DFT results

compound & space group & system & method & remark & Fermi contact hyperfine parameter a of ¹¹⁵In [MHz] & ¹¹⁵In anisotropic HF coupling A_aniso (A∥ = A_iso + 2A_aniso) [MHz] \\
\hline
bixbyite In₂O₃ & Ia3̄, no. 206 & defect pair of nitrogen on the oxygen site and nitrogen on the oxygen site, charge +3, spin 1/2, about C1 symmetry, nucleus: In with 5 O at 2.09 to 2.20 Å and 1 N at 2.45 Å, 2.45 Å from the atom with the most spin & r2SCAN on HSE06 geometries & the isotropic part lacks core polarization & 109 & 17.0 \\